[r2SCAN meta-GGA] zincblende GaSb in F-43m, cubic, titanium-on-gallium substitution, most stable configuration of each charge state (remark: not checked against measurements): defect relaxation volume for q = 0 = 7.8 Å3, biaxial strain coefficient of the defect formation energy ((001) plane, tensile positive), lowest value over all orientations, charge state 0 = -39 meV/%, biaxial strain coefficient of the defect formation energy ((001) plane, tensile positive), highest value over all orientations, charge state 0 = -11 meV/%, strain derivative of the defect formation energy for uniaxial stress along [110] (tensile strain positive), charge state 0, minimum over defect orientations = -19 meV/%, rate of change of the formation energy with uniaxial-stress tensile strain along [110], q = 0, highest value over orientations = -5 meV/%